{"compound": "glassy InGaZnO₄", "system": "O atom (bonded to 1 In, 1 Ga and 1 Zn; 3.03 Å from the defect) at an O vacancy (charge 0; the missing O was bonded to 1 In and 3 Zn; nearest metals Zn at 1.6 Å, Zn at 1.8 Å, In at 1.9 Å, Zn at 2.5 Å and Ga at 3.3 Å)", "method": "HSE06 on r2SCAN geometries", "remark": "such values missed their lab check; a learned potential made the glass", "C_Q(¹⁷O) [MHz]": 4.99}